First-principles data

Compound  System  Method  Remark  log10 of the attempt frequency for reaction from the adsorbed state in s⁻¹ at 250 °C  Common logarithm of the forward reaction rate coefficient (per second, from the adsorbed state) at 250 °C
methylated amorphous SiO2 (a model of SiOCH), with 2.8 Si-CH3 and 1.4 OH per nm², carrying the product of C-H* + RuO4 → C-(RuO4·H)*  reaction RuO2(OH)(μ-O)* + H2 → (RuO2(OH)(μ-O)·H2)* (with its H-H bond parted), 1.45 nm² cell, gas at 10 Pa  transition-state theory on r²SCAN+rVV10  not checked against measurements; a higher saddle may lie on the way; a spin crossing wasn't calculated; one patch of a glass that a learned potential made; the path was followed in a higher electronic state; the slab may have a lower form; with estimated vibrations  10.7  -1.5
bare Ru(0001)  reaction Hf(NEtMe)4 → Hf(NEtMe)3* + NEtMe* (Hf(NEtMe)4 = tetrakis(ethylmethylamido)hafnium) at a full inhibitor layer of 3-hexyne (bound by hexyne → C6H9* + ½ H2; 3.2 per nm²), less one molecule per cell,, 1.57 nm² cell, gas at 10 Pa  transition-state theory on r²SCAN+rVV10  not checked against measurements; a structure isn't fully relaxed; from a constrained structure, not a true saddle; with estimated vibrations  9.7  -10.0